PBE0-D3(BJ) gives the gas-phase reaction AuBr → Au + Br a d_reactant(Au-Br), leaving ligand of 2.335 Å, a cumulative Wiberg-Mayer bond order of the leaving ligand to the remaining fragment of 0.91, a k_rel (relaxed force constant) of the bond undergoing dissociation of 220 N/m, a total Bader charge of the departing ligand in the reactant complex of -0.26 e and an electronic dissociation energy to frozen fragments of 265 kJ mol⁻¹.